Simulation summary

O diffusion along the Σ19 (116)[1-10] symmetric tilt grain boundary in bcc Mo by RPBE (remark: the same calculation in r2SCAN missed its lab check) -> energy of the substitutional O above the most stable state of O there 0.95 eV, energy of the interstitial O above the most stable state of O there 0.00 eV
O diffusion along the Σ11 (113)[1-10] symmetric tilt grain boundary in fcc Au by RPBE (remark: the same calculation in r2SCAN missed its lab check) -> energy of the substitutional O above the most stable state of O there 0.17 eV, energy of the interstitial O above the most stable state of O there 0.00 eV